r2SCAN predicts that MoRhPt6 in C2/m has a Mo 4d contribution to N(EF) in states per eV per Mo atom of 0.83, a Rh 4d contribution to N(EF) in states per eV per Rh atom of 1.54 and a Pt 5d contribution to N(EF) in states per eV per Pt atom of 0.57.
r2SCAN predicts that Ba3AlO5 in I4/mcm, no. 140 has a ρ of 5.66 g/cm³.